Calculated properties

formula & space group & theory & remark & excess enthalpy over a mechanical mixture of I4/mmm Sr$_{4}$Bi$_{2}$S and I4/mmm Ba$_{4}$Bi$_{2}$S [meV/atom] \\
\hline
Ba$_{3}$SrBi$_{2}$S (barium strontium bismuth sulfide) & Immm, No. 71 & HSE & doubtful: the cell and its end members may not have kept one structure & -29.48 \\
Ba$_{2}$Sr$_{2}$Bi$_{2}$S (barium strontium bismuth sulfide) & I4/mmm, No. 139 & DFT-LDA & doubtful: the cell and its end members may not have kept one structure & -80.18 \\